{"formula": "As2BaMnO2PbZn2", "sg": "I4mm, No. 107", "xc": "PBEsol+DMFT", "largest local d moment surviving at long times in the paramagnet [μ_B]": 4.665, "highest instantaneous on-site magnetic moment of the d electrons [μ_B]": 4.697}
{"formula": "Mn2Mo3Ni3Pt2", "sg": "P4/mmm, No. 123", "case": "-1% biaxial strain in the (110) plane", "xc": "PBEsol", "cell length a [Å]": 2.679, "c-axis lattice parameter [Å]": 18.26, "volumetric mass density [g/cm^3]": 12.22, "mean distance to the closest neighbouring atom [Å]": 2.566, "minimum first-shell coordination distance d_min of Mo [Å]": 2.586, "d_max from Mo to its first coordination shell [Å]": 2.772}